BaMgSn2O6 [P4/mmm] was studied in DFT (PBEsol), where its computed band gap equals 1.26 eV. A two-dimensional structure of TlI (isotropic in-plane strain of +1%) was studied in DFT-LDA, where its mean electron mass equals 0.22 m_e. Within DFT (PBEsol), CsRbPtI6 [F-43m] (remark: doubtful) is found to have a hole mass (harmonic mean over directions) of 0.729 m_e. Within DFT (PBEsol), GaAl2As3 [Cmcm] (under 4 GPa pressure) is found to have a density of states within about 0.4 eV of the Fermi level of 0.377 states/eV per atom. Sn7C3Ge4 [R3m] was studied in PET-MAD-S 1.6 (machine-learned potential), where its shear modulus (Hill average) equals 33.97 GPa, its Young's modulus (Hill average) equals 87.15 GPa, its elastic constant C11 equals 111.6 GPa, its elastic constant C12 equals 36.36 GPa, its elastic constant C13 equals 41.02 GPa and its elastic constant C33 equals 147.4 GPa. Within DFT (PBE), Ag [Fm-3m] is found to have a density of states within about 0.2 eV of the Fermi level of 0.275 states/eV per atom and a mean Fermi velocity of 13.94 10⁵ m/s. Within r2SCAN meta-GGA, SnHgSeTe [R3m] (remark: doubtful: it includes the strain energy of another functional's geometry) is found to have an energy of formation of -0.20 eV/atom. RuCrCN [P6_3mc] was studied in r2SCAN meta-GGA, where its volume equals 9.2 Å³/atom. defect chalcopyrite CdGa2Se4 was studied in r2SCAN meta-GGA, where its mean electronic relative permittivity equals 6.635 and its long-wavelength refractive index (mean over directions) equals 2.576. In experiments on CdGa2Se4 (I-4), the electronic permittivity is 6.2 (along c). Within HSE03, RbAgCl2 [P-3m1] (constrained to the RbAgBr2 lattice) is found to have a computed smallest direct gap of 3.712 eV. Within LAK, cubic perovskite PbSnO3 [Pm-3m] is found to have an energy of formation of -1.73 eV/atom. CoSi [F-43m] was studied in DFT (PBE) (remark: doubtful: it includes the strain energy of another functional's geometry), where its energy relative to the P213 structure equals 976.1 meV/atom. zinc-blende SiGe [F-43m] was studied in PET-OMat-S (machine-learned potential), where its transverse speed of sound in a polycrystal equals 3.739 km/s and its elastic Debye temperature equals 439.1 K. Ca2TiSnO6 [P4/mmm] was studied in rigid-ion Morse (force field), where its volume equals 12.2 Å³/atom. Within DFT (PBEsol), Ta2Cr2CN3 [C2/m] is found to have a density of states within about 0.2 eV of the Fermi level of 0.373 states/eV per atom. Within PET-OMat-S (machine-learned potential), HfZrO4 [P2_1/m] (uniaxial strain ε = -1% along [100]) is found to have an energy relative to the unstrained cell of 0.938 meV/atom and a uniaxial stress, positive in tension of -2.678 GPa.